Computed values

At the rev-vdW-DF2 level, H2O* → OH* + H* on Rh(111) precovered with 3.0 CH2CHCH2/nm² (slab cell with a surface area of 1.01 nm²) (remark: not checked against measurements) shows a reaction energy (each species adsorbed separately) of -0.11 eV. At the RPBE//rev-vdW-DF2 level, decomposition of adsorbed CHCHCCHCO to adsorbed CHCHCCH and adsorbed CO on the Ir(100) surface (remark: not checked against measurements) shows a reaction energy (each species adsorbed separately) of -1.15 eV. At the RPBE//rev-vdW-DF2 level, the reaction Al(CH3)3Cl* + RuCl(CO)3* → Ru(CH3)Cl(CO)3* + Al(CH3)2Cl* on Al/Ru-terminated RuAl(110) (remark: this method puts whole depositions too far uphill) shows a reaction energy (each species adsorbed separately) of -1.08 eV.